Within hybrid DFT (HSE06), Co2NiAl4 (space group No. 166) is found to have a lowest zone-centre optic mode frequency (negative when imaginary) of 161.7 cm-1.

Y2ScAlO6 (space group No. 148) (uniaxial ε_[0001] = +1.6%, ε_⊥ = 0) was studied in DFT (PBEsol), where its lowest zone-centre optic mode frequency (negative when imaginary) equals 120.6 cm-1, its mean electronic dielectric constant ε_∞ equals 4.476, its long-wavelength index of refraction (isotropic average) equals 2.116 and its Δn (n_e − n_o) equals -0.132.